We ran scalar-relativistic PBE0 on a free pair of neutral neon and phosphorus atoms (lowest state found, E(AB) − E(A) − E(B)) (remark: not checked against measurements) and found that its interatomic potential at 0.1 Å is 11156.4 eV, its interatomic potential at 0.125 Å is 7834.9 eV, its interatomic potential at 0.15 Å is 5789.7 eV, its interatomic potential at 0.2 Å is 3444.8 eV, its interatomic potential at 0.25 Å is 2177.9 eV and its interatomic potential at 0.3 Å is 1441.1 eV.
We ran scalar-relativistic r2SCAN on a free pair of neutral chromium and copper atoms (Cu → Cr (at rest), vs. E_lab, classical scattering on the repulsive part of V(r), lowest state found) (remark: not checked against measurements) and found that its nuclear contribution to the stopping cross section at 222 eV is 356 eV Å², its nuclear contribution to the stopping cross section at 667 eV is 649 eV Å², its nuclear contribution to the stopping cross section at 2222 eV is 1150 eV Å² and its nuclear contribution to the stopping cross section at 6666 eV is 1820 eV Å².
When the ligand transfer F* + SnCl4 → Cl* + SnFCl3, which hands Cl to a top Al atom (originally bonded to 2 O and 2 F) on a-Al2O3 surface, F surface density 7.2 nm⁻² (1.11 nm² surface cell) is calculated with transition-state theory on rev-vdW-DF2//r2SCAN+rVV10 (remark: r2SCAN+rVV10 missed its lab check on barriers; a higher saddle may lie on the way; a lower path may exist; one patch of a glass that a learned potential made; the products lie above the transition state; the surface is metastable, as it has a lower form), the log10 of the rate per empty site in s⁻¹ for gas-phase reactant at 1 Torr crossing the barrier at 150 °C is -3.1, the log10 of the rate per empty site in s⁻¹ for gas-phase reactant at 1 Torr crossing the barrier at 250 °C is -2.6, the log10 of the rate per empty site in s⁻¹ for gas-phase reactant at 1 Torr crossing the barrier at 350 °C is -2.2, the log10 of the rate constant (s⁻¹) from the adsorbed state at 150 °C is 4.0, the log10 of the rate constant (s⁻¹) from the adsorbed state at 250 °C is 5.4 and the log10 of the rate constant (s⁻¹) from the adsorbed state at 350 °C is 6.5.
When a free pair of neutral neon and chlorine atoms (spin-polarized (unrestricted), lowest state found) is calculated with scalar-relativistic r2SCAN (remark: spin-contaminated, so the true ground state's may differ), the excess of α over β electrons at an interatomic distance of 0.35 Å is 1 and the excess of α over β electrons at an interatomic distance of 0.4 Å is 1.
We ran ωB97M(2)//PBE0-D3(BJ) on the gas-phase reaction Ir(C5Me5)(C2H4)2 → Ir(C2H4)2 + C5Me5 (remark: not checked against measurements; far from the other functionals) and found that its BDE_298 is 410.4 kJ/mol.
We ran r2SCAN+rVV10 on an individual Ta atom on the (111) surface of Ir (remark: this method missed its lab check on metal adatoms) and found that its energy change on adsorbing an isolated atom on the surface (negative if bound) is -8.335 eV.
We ran CCSD(T)//ωB97X-D3(BJ) on gaseous SiHClBr (name: bromochlorosilyl radical) and found that its adiabatic IP is 7.69 eV.
When a Hf_Si center in β-silicon nitride (charge -1, spin 1/2, about Cs symmetry, nucleus: N with 2 Si at 1.65 to 1.68 Å and 1 Hf at 2.00 Å, 2.0 Å from the atom with the most spin, mean of 2 alike) is calculated with PBEsol on HSE06 geometries, the isotropic hyperfine parameter A_iso of ¹⁴N is 6.09 MHz, the ¹⁴N dipolar HFCC A_dip (A∥ = A_iso + 2A_dip) is 1.10 MHz, the quadrupolar coupling constant CQ for nitrogen-14 is 1.27 MHz and the atomic spin population (Voronoi partitioning) is 0.044 electrons.